First-principles data

compound  symmetry  theory  result
IrNi4Ca2Ge3  P-4m2, No. 115  DFT (r2SCAN)  elastic constant C11 170 GPa; elastic constant C12 68.7 GPa; elastic constant C13 113 GPa; elastic constant C33 173 GPa; elastic constant C44 45.6 GPa; elastic constant C66 30.7 GPa
Sc2RhPd  P4/mmm  DFT (r2SCAN)  N(EF) 0.52 per eV per atom
AuAgTeSe3  P21/m, No. 11  r2SCAN+rVV10  volume per atom 24.9 Å³ per atom
Mn8Ba8O23  Amm2, No. 38  r2SCAN+U shifted to the HSE06 gap  static refractive index n(0) 2.22; high-frequency dielectric constant 4.92; real part of the complex refractive index at 589 nm 2.33; static electronic birefringence 0.172; birefringence at 589 nm 0.220; Abbe number Vd 13
AuTi3C  Cmcm, No. 63  DFT (r2SCAN)  energy width ΔE of the hyperbolic window 0.00 eV; mean imaginary part of the interband dielectric function from 800 to 2500 nm 37
In2SrBa  Pmm2, No. 25  DFT (r2SCAN)  barium 5d density of states at the Fermi energy per eV per barium atom 0.44; strontium 4d density of states at the Fermi energy per eV per strontium atom 0.34; indium 5s density of states at the Fermi energy per eV per indium atom 0.037; indium 5p density of states at the Fermi energy per eV per indium atom 0.44
LaCu6Al5  Fddd  DFT (r2SCAN)  energy width ΔE of the hyperbolic window 0.00 eV; mean imaginary part of the interband dielectric function from 800 to 2500 nm 43
SnHfTl2Te4  P2/m, No. 10  r2SCAN+rVV10  convex hull distance ΔE_hull 6 meV per atom; cohesive energy of the solid 3.68 eV/atom; mass density 7.77 g/cm^3; formation energy E_f calculated with spin–orbit coupling (SOC) -0.530 eV/atom
EuSi6ON8  Imm2, No. 44  DFT (r2SCAN)  magnetisation μ0M 0.43 T
TcRb2Cl2F4  C2/m, No. 12  r2SCAN shifted to the HSE06 gap  index of refraction at 589 nm for light polarized 25° from the c-axis 1.58; refractive index along the b axis at 589 nm 1.61; index of refraction at 589 nm along a principal axis tilted 22° from a 1.76
Ti3NbIr  P-1  DFT (r2SCAN)  optical absorption per unit volume of a small spherical particle in water between 400 and 700 nm 12 μm²/μm³; optical absorption per unit volume of a small spherical particle in water between 700 and 1350 nm 4.0 μm²/μm³
AgCaTeBr  R-3m, No. 166  r2SCAN+rVV10  hole effective mass in the ab plane 0.85 m_e
BiSr2KF8  I4/mmm, No. 139  r2SCAN shifted to the HSE06 gap  n(E ⊥ c) at 589 nm 1.57; index of refraction along c at a wavelength of 589 nm 1.58
Pt12Pd6Rh  R-3, No. 148  DFT (r2SCAN)  average Bader charge of Rh 0.27 e; average Bader charge of Pd 0.09 e; average Bader charge of Pt -0.07 e
LiBH4 (lithium tetrahydridoborate)  Ama2, No. 40  DFT (r2SCAN)  effective mass of electrons along the crystallographic c axis 0.58 m_e; electron effective mass along the a axis 0.63 m_e; electron m* (∥ b) 1.2 m_e
CoPdIrO6  P-31c  r2SCAN+U  cobalt 3d density of states at the Fermi energy per eV per cobalt atom 0.067; palladium 4d density of states at the Fermi energy per eV per palladium atom 0.053; iridium 5d density of states at the Fermi energy per eV per iridium atom 0.21; oxygen 2p density of states at the Fermi energy per eV per oxygen atom 0.077
PdAu  Pm-3m  DFT (r2SCAN)  volume per atom 16.3 Å³ per atom
Sr2AcCoO5  I4/mcm  r2SCAN+U  hole effective mass in the ab plane 1.6 m_e; c-axis hole effective mass 3.2 m_e
Bi2RhCa8  C2/m, No. 12  DFT (r2SCAN)  N(EF) 0.38 per eV per atom
U3K4Si4O17  C2/m, No. 12  r2SCAN+U shifted to the HSE06 gap  calculated absorption onset energy minus bandgap 0.27 eV; photon energy at which the direct absorption coefficient reaches 10 μm⁻¹ 2.91 eV; direct absorption coefficient at 589 nm 0.00 per μm; theoretical maximum power conversion efficiency of a 0.5 μm thick solar cell from direct absorption 4.2 %
HgCaSrP2  Cmc21, No. 36  r2SCAN+rVV10  occupation n_5d per Hg atom 9.9; mean energy of the filled mercury 5d states measured from the valence band edge -7.55 eV; occupation n_3p per P atom 4.7; mean energy of the filled phosphorus 3p states measured from the valence band edge -2.06 eV
Ba2NpSe4  Pbam  r2SCAN+rVV10  formation energy from the elements -2.09 eV/atom
C22H16N2O2  P-1  hybrid DFT (HSE06)  calculated Eg 1.81 eV
Mn2FeZn  Pmm2  DFT (r2SCAN)  largest sphere-integrated spin magnetic moment 3.62 μB